First-principles data

PET-OMat-S (machine-learned potential) gives ordered Ga0.25Al0.75P0.5Sb0.5 in No. 8 (ε_biax = +3% in the (001) plane, all other strains zero) an E_strain of 18.65 meV per atom and an average in-plane stress (tensile positive) of 3.721 GPa.
SevenNet-0+D3(BJ) (machine-learned potential) predicts that ordered Cu3VS2Te0.5Se1.5 in No. 8 (ε_biax = +1% in the (001) plane, all other strains zero) has an E_strain of 1.239 meV per atom and an average in-plane stress (tensile positive) of 0.959 GPa.